{"compound": "P4mm BaTiO3(210) on R-3m KYS2(10-14)", "method": "r2SCAN+rVV10", "interfacial work of separation [J/m²]": 1.37, "d_min (film–substrate) [Å]": 2.27, "interface dipole Δ [eV]": 0.0639}
{"compound": "cubic TiN (100) on cubic AgCl (100)", "method": "r2SCAN+rVV10 with HSE06 band edges", "remark": "this method failed a lab check: a barrier's change between two metals on one substrate", "electron injection barrier [eV]": 0.705, "hole injection barrier [eV]": 1.65}
{"compound": "orthorhombic Ni2Ge (001)/hexagonal TaB2 (10-12) interface, lattice match 4", "method": "r2SCAN+rVV10", "interfacial work of separation [J/m²]": 4.44, "d_min (film–substrate) [Å]": 1.94, "Φ(film) − Φ(substrate) [eV]": 0.685}
{"compound": "single-layer WS2 contacted by Y (10-10)", "method": "r2SCAN+rVV10", "unrelaxed W_sep [J/m²]": 1.87, "interlayer distance [Å]": 2.00, "contact work function [eV]": 3.49, "change in vacuum level upon adsorption of the 2D material [eV]": 1.01}